DFT results

Within Boltzmann equation in r²SCAN, In3CrO6 (space group R-3) is found to have an off-diagonal share of the lattice thermal conductivity at 300 K from r2SCAN Boltzmann transport of 3.00 % and a mean ratio of phonon line width to phonon frequency at 300 K (DFT-BTE, r2SCAN) of 1.41 %.
The (211) face of Sc2MgSi2 (space group #127) was studied in r2SCAN meta-GGA, where its surface energy γ equals 1.44 J/m2.
BaCoTeO6 (space group #149) (bands: r2scan, kelvin: 600) was studied in r²SCAN+DMFT on the frontier bands at 600 K, paramagnetic, where its E_g from paramagnetic frontier-band DMFT equals 1.8 eV and its long-lived local moment along one axis from paramagnetic DMFT on the frontier bands equals 1 Bohr magnetons.
Within r2SCAN meta-GGA, Ag3PSe4 (space group #31) is found to have a hydrostatic piezoelectric coefficient d_h of 3.4 pC/N, a lowest eigenvalue of the piezoelectric strain tensor d_3jk (field along polar axis 3) of -7.86 pC/N, a maximum shear-mode piezoelectric charge coefficient of 16.7 pC/N and a largest squared coupling factor of the thickness-shear mode of 3.8 %.
LaCuO3 (space group R-3c) was studied in DFT (PBEsol), where its net spin moment equals 0.00 Bohr magnetons per atom.
Within strained cells' stresses (r²SCAN), CaZn2P2 (space group #164) (temperature: 600, bands: hse06, carriers: holes, doping: 19) is found to have an AMSET input longitudinal modulus of 142 GPa.
SnSiTe3 (space group P-31m) was studied in r²SCAN+rVV10 (remark: without scattering by electrons; metallic, and in good metals electrons carry most of the heat; the lattice part leaves out scattering by electrons, so may be too high), where its lattice thermal conductivity along the a axis at 300 K from the Boltzmann transport equation with r2SCAN equals 2.65 W/mK, its κ_ph(300 K) parallel to b from the Peierls–Boltzmann equation at the r²SCAN level equals 2.65 W/mK, its lattice thermal conductivity along the c axis at 300 K (BTE, r2SCAN) equals 0.95 W/mK and its r2SCAN-BTE phonon thermal conductivity at 300 K, maximised over all directions equals 2.65 W/mK.
In the lab, RhAs2 (P21/c) shows an optical gap of 1.15 eV (powder, 298 K, diffuse reflectance) and a density of 8.15 g/cm³ (CoSb2 type, X-ray density, X-ray diffraction). Within HSE06 hybrid DFT, RhAs2 (space group P21/c) is found to have a calculated minimum direct band gap of 0.76 eV, a volumetric mass density of 8.17 g/cc and an energy relative to competing phases of -61 meV atom⁻¹.
Al2Ge4O10(O2) (space group #2) was studied in r²SCAN+rVV10, where its modulus of elasticity in shear equals 39 GPa and its E equals 95 GPa.
Within r²SCAN+DMFT at 600 K with a fixed double counting, hexagonal MnNiSi (double counting: fixed, bands: r2scan, kelvin: 600) is found to have a relative change in resistivity for a tenfold reduction in the assumed scattering rate of 1 %, a paramagnetic-state power factor at 600 K from dynamical mean-field theory of 0.6 μW/(cm K²) and a DMFT-calculated κ_el at 600 K of 7.2 W/mK.
Within the Boltzmann equation for a metal (r²SCAN, scaled by Ziman's formula, with PBEsol's spin-orbit correction), Sr3Au4Ge4 (space group #71) is found to have a ρ_ph(77 K) from Ziman's formula (r2SCAN, with any SOC correction) of 13.79 micro-ohm cm.
CeRuC2 (space group Amm2) was studied in r2SCAN meta-GGA, where its maximum local moment m_max equals 0.44 Bohr magnetons, its magnetization equals 0.00 T, its unsigned degree of spin polarisation at E_F equals 0.00 % and its energy change from FM to the most stable non-FM ordering equals -11 meV per magnetic atom.